crystal & system & method & remark & ¹⁷⁷Hf Fermi contact hyperfine interaction [MHz] & axial part (A∥ − A$_{iso}$)/2 of the ¹⁷⁷Hf hyperfine tensor [MHz] \\
\hline
ferroelectric orthorhombic hafnium dioxide & Al substitutional on Hf (Al$_{\mathrm{Hf}}$), charge +1, spin 1, about C1 symmetry, nucleus: Hf with 7 O at 2.08 to 2.22 Å, 2.16 Å from the atom with the most spin & r2SCAN on HSE06 geometries & a lower, rearranged state exists; the electron may be partly the host's own; the isotropic part lacks core polarization & -9.69 & -0.41 \\